{"compound": "GaNaSn", "space_group": "P63mc", "method": "r²SCAN+rVV10", "magnetization M [μB per atom]": 0.0}
{"compound": "FeNiSi", "space_group": "F-43m", "method": "r2SCAN", "magnetization M [μB per atom]": 1.3}
{"compound": "Na3AlF6", "space_group": "P21/c", "method": "r²SCAN0", "magnetization M [μB per atom]": 0.0}
{"compound": "F6InTi", "space_group": "P-1", "method": "r²SCAN+U", "remark": "the magnetic order is undecided", "magnetization M [μB per atom]": 0.1}
{"compound": "AsIr2SbZr2", "space_group": "P-4m2", "method": "r2SCAN", "magnetization M [μB per atom]": 0.0}
{"compound": "gadolinium monoxide", "space_group": "F-43m", "method": "r2SCAN", "magnetization M [μB per atom]": 0.0}
{"compound": "defect chalcopyrite CdAl2S4", "space_group": "I-4", "method": "r²SCANh", "magnetization M [μB per atom]": 0.0}
{"compound": "EuTiCr3As5", "space_group": "P63mc", "method": "r2SCAN", "remark": "the magnetic order is undecided", "magnetization M [μB per atom]": 0.9}